First-principles data

Ti2W (I4/mmm) (+3% (001) biaxial strain) was studied in EAM (force field), where its E_strained − E_unstrained equals 15.50 meV/atom and its average in-plane stress (tensile positive) equals 5.133 GPa.

AuAl (P6/mmm) was studied in optB86b-vdW, where its N(E) within ~0.2 eV of E_F equals 0.364 states/eV per atom.

Within HSE06 hybrid DFT, AuAg4 (I4/m) is found to have a heat of formation of 0.0 eV per atom.

Within PET-MAD-S 1.6 (machine-learned potential), Al2Ga2AsSb3 (Pmm2) is found to have a heat of formation of -0.3 eV per atom.